DFT results

1. VGe2 (space group I4/mmm), (100) surface, 6.5 Å film: PBEsol mean distance to the nearest neighbour 2.477 Å, distance between the film's outermost nuclei 5.103 Å, shortest distance between two atoms 2.430 Å
2. monoclinic intermetallic TaNb₂W₃Al₂ (space group C2): SCAN (remark: doubtful: it includes the strain energy of another functional's geometry) energy of mixing from Ta3W3Al2 and Nb3W3Al2 in the R32 structure 0.151 meV/atom
3. monoclinic calcium vanadium oxide (Ca₂V₂O₇) (space group C2/m), (110)-oriented surface, 16.7 Å thick layer: r2SCAN surface energy 0.61 J/m2
4. tetragonal intermetallic V₂Mo (space group I4/mmm), (110)-oriented surface, 6.4 Å thick layer: mBEEF density of states within about 0.2 eV of the Fermi level 1.295 states/eV per atom
5. Ag2CdSiS2Se2 (space group Fmm2): PBEsol+D3 mean electron mass 0.12 m_e
6. LuCoO₃ perovskite (space group Pnma), (100)-oriented surface, 5.4 Å thick layer: PBEsol surface energy 1.62 J/m2
7. tetragonal intermetallic PtCu₆ (space group I4/mmm): PBEsol volume 11.9 Å³/atom
8. trigonal sodium calcium lanthanum fluoride (NaCaLaF₆) (space group P3), Y replacing La, 1/6 substitution: r2SCAN substitution energy -0.12 eV
9. In3Ga4AlSb8 (space group Cm), neutral Al-on-Sb antisite (site 7 of 8), 48-atom cell: PBEsol calculated gap between filled and empty levels 0.000 eV
10. orthorhombic potassium sodium lithium phosphide (K₈Na₃LiP₄) (space group Imm2): PBEsol mean electron mass 0.14 m_e
11. 2H-WS2 (space group P63/mmc): rev-vdW-DF2 calculated widest gap near the Fermi level 0.965 eV, calculated gap between filled and empty levels 0.965 eV; vs lab value: band gap = 1.35 eV (2H, bulk)
12. Pb2GeBr6 (space group P-31m): GW (G0W0@r2SCAN) calculated widest gap near the Fermi level 3.067 eV, calculated gap between filled and empty levels 3.067 eV
13. rhombohedral zinc aluminum tin oxide (ZnAl₂SnO₆) (space group R3), Sb replacing Sn, 1/4 substitution: HISS calculated widest gap near the Fermi level 3.056 eV, calculated gap between filled and empty levels 1.722 eV, net spin moment of the cell 1 μB, largest spin moment on one atom 0.210 μB
14. hexagonal intermetallic WRh₃ (space group P6₃/mmc), Mo replacing W, 1/6 substitution: PBEsol density of states within about 0.4 eV of the Fermi level 0.716 states/eV per atom
15. rhombohedral intermetallic Ti₂VMo₂ (space group R3̄m), Hf replacing Ti, 1/14 substitution: r2SCAN density of states within about 0.4 eV of the Fermi level 1.145 states/eV per atom
16. DySI (space group Pmmn): HSE06+D3(BJ) (remark: not the ground state; doubtful) calculated band gap 3.25 eV